First-principles data

crystal; space group; system; theory; remark; result
Ag₃Al; -; thin (112̄0)-oriented layer, ~9 Å thick, outermost Ag replaced by Zn; HSE06; -; work function φ 4.12 eV
Mg₃Y₃AuCu₂; P31m; Au_Cu× center, 27-atom simulation cell; v2-sregTM; -; density of states within about 0.4 eV of the Fermi energy 0.842 states/eV per atom
Al₆P₄AsSb; Pm; S_P center (site 4 of 4), site fraction 1/16; HLE17; -; "calculated largest energy gap near the Fermi level 1.540 eV; calculated energy of the lowest unoccupied state relative to the highest occupied state 0.000 eV"
RuRh2; P-3m1; -; r2SCAN; -; density of states within about 0.4 eV of the Fermi energy 1.086 states/eV per atom
VFeRh14; P4/mmm; neutral Rh vacancy (site 1 of 5), 32-atom cell, from the pure elements; r2SCAN; -; formation enthalpy 1.83 eV
LaZr2Ir2; I4/mmm; -; PBEsol; -; density of states within about 0.4 eV of the Fermi energy 0.746 states/eV per atom
Ba₄CuZn; P4/mmm; -; r²SCAN+rVV10+SOC; doubtful: it includes the strain energy of another functional's geometry; ΔEf -0.04 eV per atom
In₃Al₂P₃Sb₂; R3m; (112̄0) surface plane, film thickness 8.4 Å; HSE06; -; calculated smallest valence-to-conduction band gap at the same k-point 1.882 eV
IrPt8; I4/mmm; (110) surface, 5.9 Å film; HISS; -; calculated bandgap energy 0.00 eV
ilmenite-type CuVO3; R-3; Bi substituting for V, 1 in 8; r2SCAN; -; "net spin magnetic moment per cell 2 Bohr magnetons; maximum site-projected spin moment 0.391 Bohr magnetons"
WTi₂SnS₈; C2/m; V_Ti× center, 36-atom simulation cell; r2SCAN; -; density of states within about 0.4 eV of the Fermi energy 0.285 states/eV per atom
Sn2Ag3AuIn2Bi2; P3m1; -; r2SCAN; -; "density ρ 8.136 g/cm3; average nearest-neighbour interatomic distance 2.795 angstrom; lattice parameter a 4.655 angstrom; length of lattice vector c 15.29 angstrom; mean bond length at the Au site for 5-fold coordination 2.752 angstrom; mean bond length at the Ag site for 5-fold coordination 2.809 angstrom"
Pt₄PdCu₄; I4/mmm; -; r2SCAN; -; density of states within about 0.2 eV of the Fermi energy 0.626 states/eV per atom
ZrTaCo₂Ni₂; Imm2; -; r2SCAN; -; ΔH_mix relative to ZrTaCo₄ (F4̄3m) and ZrTaNi₄ (F4̄3m) 19.63 meV/atom
MgCdZn₃Te₅; -; thin (010)-oriented layer, slab thickness of about 9 Å, indexed in the ordered cell, Te atoms nearest the surface replaced with Se; PBEsol; -; conduction band minimum below the vacuum level 3.90 eV
Rb₂PdN₂O₄Cl₂; Cmce; (001) surface plane, film thickness 11.6 Å; r²SCAN+SOC; -; valence band maximum below the vacuum level 6.24 eV
CuRh₂Se₄; I4₁/amd; Ti_Rh center, site fraction 1/8; r2SCAN; -; density of states within about 0.4 eV of the Fermi energy 0.392 states/eV per atom
H₂CuFe₂As₂O₁₀; P1̄; P_As center, site fraction 1/4; PBEsol; "not the ground state; doubtful"; "net spin magnetic moment per cell 18 Bohr magnetons; maximum site-projected spin moment 3.834 Bohr magnetons"
WMoS3Se; Cm; neutral Mo interstitial, 36-atom cell; HSE06+D3(BJ); -; calculated energy of the lowest unoccupied state relative to the highest occupied state 0.468 eV
Pt₉Li₂Ag; P3̄m1; -; vdW-DF3-opt1; -; "density of states within about 0.4 eV of the Fermi energy 0.695 states/eV per atom; ΔH_mix relative to Pt₃Ag (Pm3̄m) and Pt₃Li (Pm3̄m) 10.99 meV/atom"
Ca₂Mg₃Zn; R3̄m; Au_Zn center, site fraction 1/4; r2SCAN; -; substitution energy E_sub -1.17 eV
VIr3; Pm-3m; Mn substituting for V, 1 in 8; r2SCAN; -; "density of states within about 0.4 eV of the Fermi energy 0.594 states/eV per atom; degree of spin polarisation around EF 16.97 %; net spin magnetic moment per cell 3.776 Bohr magnetons; maximum site-projected spin moment 3.495 Bohr magnetons"
In₅AlP₃As₃; P1; Sb_P center (site 3 of 3), site fraction 1/6; LDA; doubtful: it includes the strain energy of another functional's geometry; substitution energy E_sub 0.68 eV
W2Sn2S7Se; Cm; neutral S vacancy (site 2 of 5), 36-atom cell, from the pure elements; HSE06; doubtful: it includes the strain energy of another functional's geometry; formation enthalpy 0.91 eV